[r2SCAN] gold (space group Fm-3m), (111) face, 7.2 Å thick (remark: doubtful: it includes the strain energy of another functional's geometry): γ_surf = 0.88 J m⁻² [experiment: Au (fcc, Fm-3m): mean surface energy 1.4 J/m²]